Computed values

The complex formed by a carbon dopant on an oxygen site and a magnesium dopant on a hafnium site (C_O–Mg_Hf) in hafnium oxide (HfO₂) in Pca2₁ (charge +1, at a 3-fold site of O, C1 symmetry) was studied in RPBE at r²SCAN's lattice, where its mean distance from C to 2 O neighbours (for the defect's C) equals 1.411 Å.